DFT results

## U2Os2Ir (space group Cmcm)
r²SCAN results
calculated E_gap: 0.0 eV

## Na3NbTe4 (space group P-43m, No. 215)
GGA-PBE results
crystal density: 2.53 g/cm³
energy above the lowest-energy combination of other phases: 81 meV/atom
E_coh: 3.12 eV per atom

## F8HgLu2 (space group Ama2, No. 40)
HSE06 results
magnetic moment: 0.0 μ_B/atom

## CuO8TlW2 (space group P-1, No. 2)
r²SCAN results
mean atomic volume: 13 Å3/atom